Computed values

According to DD-PBE0 on HSE06 geometries, W_Al in aluminum nitride (AlN) (charge +1, spin 1, about C3v symmetry, nucleus: N with 4 Al at 1.86 to 1.90 Å, 4.23 Å from the atom with the most spin, mean of 6 alike) has an isotropic hyperfine parameter A_iso of ¹⁴N of 0.51 MHz, a ¹⁴N dipolar HFCC A_dip (A∥ = A_iso + 2A_dip) of 0.11 MHz, a ¹⁴N quadrupole coupling constant e²qQ/h of -0.09 MHz and a ∫(ρ↑ − ρ↓) dV over the atom's Voronoi cell of 0.002 electrons.